## TiMoN2 [Pmmn], dilute Se solute
DFT (r2SCAN) results
E_sol(Se_N): 4.71 eV
solution energy of Se on the N site at saturation: 5.83 eV
change in supercell volume on replacing one nitrogen atom with selenium: 14.5 Å^3

## Ti5TaN6 [C2/m], isolated Se solute atom
DFT (r2SCAN) results
E_sol(Se_N): 2.93 eV
solution energy of Se on the N site at saturation: 4.24 eV
change in supercell volume on replacing one nitrogen atom with selenium: 15.5 Å^3